First-principles data

Calculations on Ga₄Al₄Te₃SeS₄ (P3m1, trigonal) with r²SCAN+D3(BJ) yield a volume of 25.3 Å³ per atom.

Calculations on Ta₄AuSiC₂ (P6̄m2, hexagonal) with MACE-MPA-0 (machine-learned potential) yield a formation energy of -0.51 eV per atom.